Computed values

Zn2V3O8 in P1, at 300 K by r²SCAN+U => κph 8.1 W m-1 K-1, κL (isotopically pure) 8.1 W m-1 K-1, lattice thermal conductivity at a grain size of 100 nm 4.4 W m-1 K-1, phonon thermal diffusivity Dph 2.8 mm²/s, volumetric specific heat at constant volume 2.85 MJ/(m³ K), heat-capacity-weighted anharmonic phonon linewidth as a percentage of frequency 2.9
monoclinic FRbS₂Zr in P2₁/m, monoclinic, at 300 kelvin by r²SCAN+rVV10 => κph 1.6 W m-1 K-1, κL (isotopically pure) 1.6 W m-1 K-1, lattice thermal conductivity at a grain size of 100 nm 1.4 W m-1 K-1, phonon thermal diffusivity Dph 1.0 mm²/s, volumetric specific heat at constant volume 1.55 MJ/(m³ K), heat-capacity-weighted anharmonic phonon linewidth as a percentage of frequency 3.7
tetragonal AgCuIn₂Se₄ in I4̄2m, tetragonal, at 300 kelvin by r²SCAN+rVV10 => κph 1.9 W m-1 K-1, κL (isotopically pure) 1.9 W m-1 K-1, lattice thermal conductivity at a grain size of 100 nm 1.2 W m-1 K-1, phonon thermal diffusivity Dph 1.2 mm²/s, volumetric specific heat at constant volume 1.54 MJ/(m³ K), heat-capacity-weighted anharmonic phonon linewidth as a percentage of frequency 3.5
MnCrO4 in Cmcm, at 300 K by r²SCAN+U => κph 6.5 W m-1 K-1, κL (isotopically pure) 6.5 W m-1 K-1, lattice thermal conductivity at a grain size of 100 nm 4.7 W m-1 K-1, phonon thermal diffusivity Dph 2.7 mm²/s, volumetric specific heat at constant volume 2.42 MJ/(m³ K), heat-capacity-weighted anharmonic phonon linewidth as a percentage of frequency 2.1
delta-Al₃Pd₂, at 300 kelvin by DFT (r2SCAN) (remark: metallic, and in good metals electrons carry most of the heat; the lattice part leaves out scattering by electrons, so may be too high) => κph 9.2 W m-1 K-1, κL (isotopically pure) 9.4 W m-1 K-1, lattice thermal conductivity at a grain size of 100 nm 4.9 W m-1 K-1, phonon thermal diffusivity Dph 3.9 mm²/s, volumetric specific heat at constant volume 2.37 MJ/(m³ K), heat-capacity-weighted anharmonic phonon linewidth as a percentage of frequency 1.3
rhombohedral Cu₃O₆Pt in R3, rhombohedral, at 300 kelvin by DFT (r2SCAN) => phonon thermal conductivity along the a axis 9.7 W m-1 K-1, b-axis lattice thermal conductivity 9.7 W m-1 K-1, lattice thermal conductivity along the c axis 9.6 W m-1 K-1
triclinic GeMnO₅Y in P1̄, triclinic, at 300 kelvin by r²SCAN+U => phonon thermal conductivity along the a axis 3.5 W m-1 K-1, b-axis lattice thermal conductivity 4.3 W m-1 K-1, lattice thermal conductivity along the c axis 3.9 W m-1 K-1
monoclinic Ga₂InN₃ in Cc, monoclinic, at 300 kelvin by DFT (r2SCAN) => phonon thermal conductivity along the a axis 68 W m-1 K-1, b-axis lattice thermal conductivity 60 W m-1 K-1, lattice thermal conductivity along the c axis 67 W m-1 K-1
rhombohedral Ni₃O₆Te in R3, rhombohedral, at 300 kelvin by r²SCAN+U => κph 13 W m-1 K-1, κL (isotopically pure) 13 W m-1 K-1, lattice thermal conductivity at a grain size of 100 nm 7.2 W m-1 K-1, phonon thermal diffusivity Dph 4.3 mm²/s, volumetric specific heat at constant volume 2.99 MJ/(m³ K), heat-capacity-weighted anharmonic phonon linewidth as a percentage of frequency 1.2
tetragonal AgCuGa₂Se₄ in I4̄, tetragonal, at 300 kelvin by DFT (r2SCAN) => phonon thermal conductivity along the a axis 2.2 W m-1 K-1, b-axis lattice thermal conductivity 2.2 W m-1 K-1, lattice thermal conductivity along the c axis 2.0 W m-1 K-1
orthorhombic Ba₂N₃V in Cmce, orthorhombic, at 300 kelvin by DFT (r2SCAN) => κph 2.1 W m-1 K-1, κL (isotopically pure) 2.1 W m-1 K-1, lattice thermal conductivity at a grain size of 100 nm 1.7 W m-1 K-1, phonon thermal diffusivity Dph 1.1 mm²/s, volumetric specific heat at constant volume 1.80 MJ/(m³ K), heat-capacity-weighted anharmonic phonon linewidth as a percentage of frequency 3.0
monoclinic AuO₄Sb in Cc, monoclinic, at 300 kelvin by DFT (r2SCAN) => phonon thermal conductivity along the a axis 8.6 W m-1 K-1, b-axis lattice thermal conductivity 7.0 W m-1 K-1, lattice thermal conductivity along the c axis 14 W m-1 K-1
monoclinic Al₂CaO₆Si in Cc, monoclinic, at 300 kelvin by DFT (r2SCAN) => phonon thermal conductivity along the a axis 7.7 W m-1 K-1, b-axis lattice thermal conductivity 8.0 W m-1 K-1, lattice thermal conductivity along the c axis 8.8 W m-1 K-1
tetragonal BBa₂Cl₁₇Zr₆ in I4/m, tetragonal, at 300 kelvin by r²SCAN+rVV10 => phonon thermal conductivity along the a axis 0.63 W m-1 K-1, b-axis lattice thermal conductivity 0.63 W m-1 K-1, lattice thermal conductivity along the c axis 0.79 W m-1 K-1
monoclinic BaFeNi₃O₈ in C2/m, monoclinic, at 300 kelvin by r²SCAN+U => κph 13 W m-1 K-1, κL (isotopically pure) 13 W m-1 K-1, lattice thermal conductivity at a grain size of 100 nm 9.4 W m-1 K-1, phonon thermal diffusivity Dph 6.0 mm²/s, volumetric specific heat at constant volume 2.18 MJ/(m³ K), heat-capacity-weighted anharmonic phonon linewidth as a percentage of frequency 0.91
monoclinic Ca₄S₃Se in P2/c, monoclinic, at 600 kelvin by DFT (r2SCAN) => κph 4.4 W m-1 K-1, κL (isotopically pure) 4.5 W m-1 K-1, lattice thermal conductivity at a grain size of 100 nm 3.1 W m-1 K-1, phonon thermal diffusivity Dph 2.6 mm²/s, volumetric specific heat at constant volume 1.71 MJ/(m³ K), heat-capacity-weighted anharmonic phonon linewidth as a percentage of frequency 2.1
rhombohedral Ca₄O₆Pt in R3̄c, rhombohedral, at 600 kelvin by DFT (r2SCAN) => κph 2.2 W m-1 K-1, κL (isotopically pure) 2.2 W m-1 K-1, lattice thermal conductivity at a grain size of 100 nm 2.0 W m-1 K-1, phonon thermal diffusivity Dph 0.71 mm²/s, volumetric specific heat at constant volume 3.06 MJ/(m³ K), heat-capacity-weighted anharmonic phonon linewidth as a percentage of frequency 5.3
cubic Cu₃MoS₄ in P4̄3m, cubic, at 600 kelvin by DFT (r2SCAN) (remark: metallic, and in good metals electrons carry most of the heat; the lattice part leaves out scattering by electrons, so may be too high) => κph 1.5 W m-1 K-1, κL (isotopically pure) 1.5 W m-1 K-1, lattice thermal conductivity at a grain size of 100 nm 1.2 W m-1 K-1, phonon thermal diffusivity Dph 0.74 mm²/s, volumetric specific heat at constant volume 1.99 MJ/(m³ K), heat-capacity-weighted anharmonic phonon linewidth as a percentage of frequency 6.6
trigonal CN₂O₂Tm₂ in P3̄m1, trigonal, at 300 kelvin by DFT (r2SCAN) => κph 8.7 W m-1 K-1, κL (isotopically pure) 8.7 W m-1 K-1, lattice thermal conductivity at a grain size of 100 nm 6.2 W m-1 K-1, phonon thermal diffusivity Dph 3.8 mm²/s, volumetric specific heat at constant volume 2.26 MJ/(m³ K), heat-capacity-weighted anharmonic phonon linewidth as a percentage of frequency 1.8
monoclinic GeMnO₃, at 600 kelvin by r²SCAN+U => phonon thermal conductivity along the a axis 2.7 W m-1 K-1, b-axis lattice thermal conductivity 2.4 W m-1 K-1, lattice thermal conductivity along the c axis 3.5 W m-1 K-1
trigonal CrIrO₆Y in P3̄1c, trigonal, at 300 kelvin by r²SCAN+U => κph 7.8 W m-1 K-1, κL (isotopically pure) 7.8 W m-1 K-1, lattice thermal conductivity at a grain size of 100 nm 5.1 W m-1 K-1, phonon thermal diffusivity Dph 3.0 mm²/s, volumetric specific heat at constant volume 2.60 MJ/(m³ K), heat-capacity-weighted anharmonic phonon linewidth as a percentage of frequency 1.2
wurtz-stannite Cu₂MgS₄Si, at 300 kelvin by DFT (r2SCAN) => phonon thermal conductivity along the a axis 5.3 W m-1 K-1, b-axis lattice thermal conductivity 4.1 W m-1 K-1, lattice thermal conductivity along the c axis 4.8 W m-1 K-1
CdI2-type O₂Pt, at 300 kelvin by r²SCAN+rVV10 => κph 280 W m-1 K-1, κL (isotopically pure) 300 W m-1 K-1, lattice thermal conductivity at a grain size of 100 nm 71 W m-1 K-1, phonon thermal diffusivity Dph 110 mm²/s, volumetric specific heat at constant volume 2.54 MJ/(m³ K), heat-capacity-weighted anharmonic phonon linewidth as a percentage of frequency 0.17
monoclinic MnO₄Ta in C2/m, monoclinic, at 300 kelvin by r²SCAN+U => phonon thermal conductivity along the a axis 4.8 W m-1 K-1, b-axis lattice thermal conductivity 9.9 W m-1 K-1, lattice thermal conductivity along the c axis 7.4 W m-1 K-1